Calculated properties

crystal & symmetry & case & experimental value & method & remark & result \\
\hline
vanadium mononitride & I4/mmm & - & VN (Fm-3m): shear modulus 159 GPa (isotropic average); VN (cubic, Fm-3m): Young's modulus 380 GPa (298 K) & r2SCAN meta-GGA & - & shear modulus 147 GPa; Young's modulus 372 GPa \\
LaY$_{3}$NiTe$_{4}$ & R3m & - & - & r²SCAN, for the best-conducting or the mean polarisation & above a zero of ε1 at 1.73 eV that is too damped to count & energy of the lowest plasmon for the best-conducting or the mean polarisation 16.02 eV \\
MgAl$_{3}$NOF$_{12}$ & Cm & - & - & HSE06+D3 & - & formation energy -3.2 eV per atom \\
Bi$_{4}$O$_{4}$TeS & P2/m & - & - & HSE06 hybrid DFT & - & magnetic moment 0.0 μB per atom \\
Li2In3Sn3 & P-3m1 & - & - & r2SCAN meta-GGA & - & spin polarisation of the current, negative for the minority spin 0.00 %; lowest plasma frequency of any direction 2.31 eV; highest plasma frequency of any direction 3.25 eV; resistivity times mean free path 35.2 10⁻¹⁶ Ω m²; resistivity times mean free path, along the best axis 29.6 10⁻¹⁶ Ω m²; resistivity times mean free path, along the worst axis 56.4 10⁻¹⁶ Ω m² \\
Ba$_{2}$AlSbTe$_{5}$ & Pnma & - & - & r²SCAN+rVV10 & - & shear modulus 15 GPa; Young's modulus 37 GPa \\
MnCoSn & Cmcm & - & - & r2SCAN meta-GGA & - & formation energy 0.0 eV per atom \\
silicon(II) sulfide & Pnma & - & - & r²SCAN+D4 & - & formation energy -0.5 eV per atom \\
bct elemental tin & I4/mmm & - & - & r²SCAN+rVV10, calibrated & - & isomer shift of ¹¹⁹Sn 2.93 mm/s \\
Ce$_{2}$Dy$_{6}$Lu$_{4}$Pt$_{3}$Al$_{2}$Sn$_{7}$O$_{42}$ & P-3m1 & - & - & HSE06 hybrid DFT & 4f levels left out & theoretical band gap 2.0 eV \\
CsCuO & Ibca & - & - & r²SCAN+U & - & bulk modulus 26 GPa \\
LaTcO5 & I41/amd & - & - & an independent-particle absorption spectrum (r²SCAN, shifted to HSE06's gap) & - & theoretical height of the onset of absorption above the band gap 0.11 eV; birefringence at 589 nm 0.159; refractive index at 589 nm 2.20 \\
La$_{4}$Bi$_{2}$Mn$_{2}$O$_{4}$Te & I4/mmm & temperature: 300 & - & Boltzmann equation in r²SCAN & - & mean width of the phonons, as a share of their frequency, in r2SCAN at 300 K 1.8 %; share of the lattice thermal conductivity that is tunnelling between modes at 300 K by the Boltzmann equation in r2SCAN 4.00 % \\
UWO$_{6}$ & R-3 & - & - & r²SCAN+U & - & shear modulus 47 GPa; Young's modulus 96 GPa \\
TiNb$_{2}$ & P2$_{1}$/m & - & TiNb2 (Im-3m): superconducting temperature 9.3 K & isotropic Eliashberg theory in r²SCAN & - & superconducting temperature by isotropic Eliashberg theory 12.8 K \\
La3Ti2Ge4N11 & P4 & - & - & r2SCAN meta-GGA & - & density 5.45 g/cm³; energy above competing phases 20 meV/atom; cohesive energy 5.48 eV/atom \\
CaNi$_{2}$V$_{2}$O$_{8}$ & I4$_{1}$cd & temperature: 300 & - & Boltzmann equation in PET-OMat, on a structure that the potential relaxed and DFT didn't & - & share of the lattice thermal conductivity that is tunnelling between modes at 300 K by the Boltzmann equation in a learned potential 35.05 %; share of the heat-carrying phonons' scattering that is by four-phonon collisions at 300 K by the Boltzmann equation in a learned potential 11.7 %; free path beyond which half of the heat is carried at 300 K by the Boltzmann equation in a learned potential 22.0 nm; lattice thermal conductivity along a at 300 K by the Boltzmann equation in a learned potential 1.89 W/(m K); lattice thermal conductivity along b at 300 K by the Boltzmann equation in a learned potential 1.89 W/(m K); lattice thermal conductivity along c at 300 K by the Boltzmann equation in a learned potential 1.73 W/(m K) \\
(111)-oriented Tc$_{5}$BeSi$_{2}$ surface & I4/mcm & - & - & r2SCAN meta-GGA & - & surface energy 2.7 J/m² \\
W$_{2}$Re$_{4}$Ir & Cmcm & - & - & Meep, on r²SCAN & - & wire-grid extinction ratio at 365 nm 42.9 dB; wire-grid transmittance at 365 nm 63 % \\
(101)-oriented SrMg$_{2}$Pd$_{2}$ surface & I4/mmm & - & - & r2SCAN meta-GGA & - & surface energy 0.9 J/m² \\
Zn$_{4}$In$_{5}$RhV$_{2}$O$_{18}$ & C2/m & - & - & r2SCAN meta-GGA & - & theoretical least direct gap 1.15 eV \\
yttrium zirconate & Ama2 & - & - & r²SCAN, of the electrons alone, at long wavelengths & - & birefringence 0.053; refractive index 2.090 \\
(01-18)-oriented ordered MgSe$_{0.75}$S$_{0.25}$ surface & R-3m & - & - & r²SCAN+rVV10 & - & ionization energy 5.5 eV \\
RhAsSe & P2$_{1}$3 & temperature: 300 & - & Boltzmann equation in r²SCAN & - & mean lattice thermal conductivity at 300 K by the Boltzmann equation in r2SCAN 26.61 W/(m K); lattice thermal conductivity in its worst direction at 300 K by the Boltzmann equation in r2SCAN 26.61 W/(m K); ratio of the best direction's lattice thermal conductivity to the worst's at 300 K by the Boltzmann equation in r2SCAN 1.00; mean width of the phonons, as a share of their frequency, at 300 K by the Boltzmann equation in r2SCAN 0.16 %; share of the lattice thermal conductivity that is tunnelling between modes at 300 K by the Boltzmann equation in r2SCAN 0.60 % \\